Simulation summary

r²SCAN predicts that InGa2P2As (Cm) (remark: without LO-TO splitting) has an ω_max(Γ) of 367 cm⁻¹.